Task: estimate the r2SCAN molecular dynamics result for the recoil ejection of AlBr from the surface of clean Al(111) surface after addition of 3.6 Br/nm² (recoil of 3.212 eV along the outward normal given to the entire AlBr group with the ligands it shares with neighbours, 9 Al–Al and 1 Br–Al surface bonds, Al 2.66 Å beneath the top atom, cell area 0.83 nm², 0 K, one trajectory).
Answer: rise of the AlBr (at 23.01 fs) 0.54 Å, rise of the AlBr (at 44.76 fs) 1.03 Å, rise of the AlBr (at 70.07 fs) 1.54 Å, rise of the AlBr (at 97.34 fs) 2.03 Å, rise of the AlBr (at 132.4 fs) 2.52 Å and rise of the AlBr (at 183.05 fs) 3.01 Å